Calculated properties

We ran optB88-vdW//rev-vdW-DF2 on the reaction Me-amd* + HI* → HMe-amd* + I* on Cu(111) (HMe-amd: N,N'-dimethylacetamidine, Me-amd: N,N'-dimethylacetamidinate) (remark: the same calculation in rev-vdW-DF2 missed its lab check; probably too high; no saddle, as the path falls straight to the products; the top lies below the separated reactants or products) and found that its Ea along the proposed path (from separately adsorbed reactants) is -0.13 eV.
When the reaction SiN(CH3)2* → N(CH3)2* + Si* on Si-terminated C54-TiSi2(111) is calculated with optB88-vdW//rev-vdW-DF2 (remark: not checked against measurements; the surface itself rearranges), the reaction energy with each species adsorbed separately is -0.18 eV.